Calculated properties

1. Sc2Se2S in C2/m, (001) surface: r2SCAN surface energy 0.64 J/m²
2. NaSr2SbTe in P4/nmm, (001) surface: r2SCAN+rVV10 surface energy 0.40 J/m²
3. Ca2ZnN2 in I4/mmm, (110) surface: r2SCAN surface energy 0.69 J/m²
4. CdMgAgTlSe4(1 0 2) in I-4, tetragonal: r2SCAN surface energy 0.37 J/m²
5. Co6TiGe6(0001) in P6/mmm, hexagonal: r2SCAN surface energy 1.63 J/m²
6. Bi2Na6O(0001) in R-3, rhombohedral: r2SCAN+rVV10 surface energy 0.38 J/m²
7. MgLiNaGeSe4(1 2 1) in I-4, tetragonal: r2SCAN+rVV10 surface energy 0.56 J/m²
8. Ti29N35(0 0 1) in I4/m, tetragonal: r2SCAN surface energy 1.32 J/m²
9. In2Tl2PtPd3Ba2(1 1 -1) in Pm, monoclinic: r2SCAN surface energy 0.76 J/m²
10. CrAl2Te4(0001) in P-3m1, trigonal: r2SCAN+rVV10 surface energy 0.12 J/m²
11. Zr6In2N3S6(0001) in R-3, rhombohedral: r2SCAN surface energy 0.07 J/m²
12. HZO(1 1 1) in Pc, monoclinic: r2SCAN surface energy 1.39 J/m²